crystal; system; theory; remark; energy of the initial state relative to the neutral dangling bond alone, H2 in the gas and a hole at the valence edge of 4H-SiC [eV]
near-interface Si dangling bond with three C back-bonds at SiO₂/4H-SiC(112̄0); 0.8 Å into the 4H-SiC from interface 2, total charge +1, reaction: Si-H + H in a bond of the channel → bare Si + H2; HSE06 hybrid DFT; "one path at one site in one model; an end point may not be fully relaxed; the path dips below its start; this method missed its lab check"; -0.85